zinc-blende SiC, Cu_Si center, 3C structure, net charge +1, electron spin 1, approximate point group C3v | PBEsol on HSE06 geometries | net spin on all the C atoms: 1.43 electrons | net spin on all the Cu atoms: 0.40 electrons | net spin on all the Si atoms: 0.17 electrons